Calculated properties

Q: What does r2SCAN+rVV10 give for a Ni(Pd) center in tetragonal PdRhY₂ (P4/mmm, #123) (sublattice concentration 1/8)?
A: The substitutional energy is 1.24 eV.

Task: estimate the HSE result for a Cu(Sn) center in chalcopyrite-type SnZnSb₂ (sublattice concentration 1/8) (remark: doubtful: it includes the strain energy of another functional's geometry).
Answer: substitutional energy 1.73 eV

Task: estimate the PET-MAD-S 1.6+D3(BJ) (machine-learned potential) result for a Cd(In) center (site 2 of 2) in orthorhombic In₂Sc₂Y₃N₇ (Imm2, #44) (sublattice concentration 1/4).
Answer: substitutional energy 1.38 eV

Task: estimate the WC result for Sn substituting for Zn in Cu2ZnGeTe4 (I-42m) (1 in 4) (remark: doubtful: it includes the strain energy of another functional's geometry).
Answer: substitutional energy 0.80 eV

Q: What does PET-OMAD-S (machine-learned potential) give for a Nb(Ti) center in orthorhombic RuTiSi (Pnma, #62) (sublattice concentration 1/8)?
A: The substitutional energy is 0.35 eV.

Task: estimate the HSE result for I substituting for Te (next to 1 Pd, 2 Pt and 1 Se) in PtPdTe2Se2 (Pc) (1 in 8) (remark: doubtful: it includes the strain energy of another functional's geometry).
Answer: substitutional energy 0.62 eV

Q: What does WC give for As substituting for Te in AgGaSeTe (I212121) (1 in 8) (remark: doubtful: it includes the strain energy of another functional's geometry)?
A: The substitutional energy is 0.85 eV.

Task: estimate the PET-OMat-S (machine-learned potential) result for an Au(Ir) center (4-fold site) in orthorhombic Ir₄La₃P₄ (Immm, #71) (sublattice concentration 1/12).
Answer: substitutional energy 1.40 eV

Q: What does OFR2 give for an Al(Hg) center (site 2 of 2) in orthorhombic Zn₄Hg₃CdTe₈ (Pmm2, #25) (sublattice concentration 1/6) (remark: doubtful: it includes the strain energy of another functional's geometry)?
A: The substitutional energy is 0.13 eV.

Q: What does SOGGA11 give for vanadium substituting for indium in Cu3Au-type InPt₃ (sublattice concentration 1/8)?
A: The substitutional energy is -1.11 eV.

Q: What does GGA-PBEsol give for a N(O) center (site 2 of 6) in monoclinic ZnMgO₂ (Pm, #6) (sublattice concentration 1/16)?
A: The substitutional energy is 5.60 eV.

Task: estimate the mBEEF result for Y substituting for Nb in A15 Nb3Ge (Pm-3n) (1 in 24) (remark: doubtful: it includes the strain energy of another functional's geometry).
Answer: substitutional energy 1.55 eV

Task: estimate the r²SCAN result for a W(Nb) center (site 1 of 4) in monoclinic Nb₄Ta₂As₃P₃ (Cm, #8) (sublattice concentration 1/12).
Answer: substitutional energy 1.44 eV

Task: estimate the r²SCAN result for Nb substituting for Zr in ZrRh3Zn2 (P-3m1) (1 in 6).
Answer: substitutional energy 0.79 eV

Q: What does HSE give for Bi substituting for Ge (site 1 of 5) in Sn3Si5C3Ge5 (Pm) (1 in 10)?
A: The substitutional energy is 2.03 eV.

Q: What does r2SCAN+SOC give for a Ge(Au) center in tetragonal AuCuO₂ (I4₁22, #98) (sublattice concentration 1/8) (remark: doubtful: it includes the strain energy of another functional's geometry)?
A: The substitutional energy is -3.43 eV.

Q: What does GAM give for a Pt(Cu) center in monoclinic HgCu₂GeSSe₃ (Cm, #8) (sublattice concentration 1/8) (remark: doubtful: it includes the strain energy of another functional's geometry)?
A: The substitutional energy is 1.10 eV.

Task: estimate the AM05 result for a Cu(Li) center in cubic Pd₂Li (Fd3̄m, #227) (sublattice concentration 1/8) (remark: doubtful: it includes the strain energy of another functional's geometry).
Answer: substitutional energy 1.58 eV

Q: What does SevenNet-l3i5 (machine-learned potential) give for Ga substituting for In in Ag2InSe2S (Cc) (1 in 6)?
A: The substitutional energy is -0.20 eV.

Q: What does MS0 give for an O(N) center in orthorhombic Zr₃MgN (Pmmm, #47) (sublattice concentration 1/6) (remark: doubtful: it includes the strain energy of another functional's geometry)?
A: The substitutional energy is -1.61 eV.

Task: estimate the HSE result for a Ga(Zr) center in AlB2-type ZrB₂ (sublattice concentration 1/8).
Answer: substitutional energy 5.52 eV

Q: What does r²SCAN give for a C(N) center in pyrite-type GeN₂ (sublattice concentration 1/16)?
A: The substitutional energy is 1.57 eV.

Q: What does AM05 give for Hf substituting for Nb (8-fold site) in Nb5W4 (I4/mmm) (1 in 15) (remark: doubtful: it includes the strain energy of another functional's geometry)?
A: The substitutional energy is 0.28 eV.

Q: What does HSE give for an As(N) center (site 1 of 2) in rhombohedral Mo₃NbTi₂N₆ (R3, #146) (sublattice concentration 1/24)?
A: The substitutional energy is 4.51 eV.

Task: estimate the PET-OMat-S (machine-learned potential) result for an In(Zn) center (site 1 of 4) in trigonal Zn₄HgMg₃Te₈ (P3m1, #156) (sublattice concentration 1/12).
Answer: substitutional energy 0.64 eV

Q: What does GGA-PBEsol give for Cl substituting for P in Rh4SiP (R-3m) (1 in 4)?
A: The substitutional energy is 4.30 eV.

Task: estimate the GGA-PBEsol result for a Sb(Sn) center in tetragonal Sn₄Ir₄Ca₃ (I4̄2m, #121) (sublattice concentration 1/12).
Answer: substitutional energy -0.18 eV

Task: estimate the r2SCAN+SOC result for Te substituting for P (site 5 of 5) in InGa2B2P5 (R3m) (1 in 15) (remark: doubtful: it includes the strain energy of another functional's geometry).
Answer: substitutional energy 2.18 eV

Q: What does GGA-PBEsol give for a Zn(In) center (8-fold site) in rhombohedral In₄Y₃ (R3̄, #148) (sublattice concentration 1/16)?
A: The substitutional energy is 0.26 eV.

Q: What does PET-OMat-S (machine-learned potential) give for a Bi(Si) center (5-fold site) in tetragonal PdBaSi₃ (I4mm, #107) (sublattice concentration 1/15)?
A: The substitutional energy is 0.36 eV.

Task: estimate the r2SCAN+rVV10 result for an In(Pt) center in sudovikovite (PtSe₂) (sublattice concentration 1/9) (remark: doubtful: it includes the strain energy of another functional's geometry).
Answer: substitutional energy 0.18 eV

Task: estimate the SevenNet-0 (machine-learned potential) result for a S(P) center (site 2 of 4) in rhombohedral Al₄Ga₃P₄As₃ (R3m, #160) (sublattice concentration 1/12).
Answer: substitutional energy -0.29 eV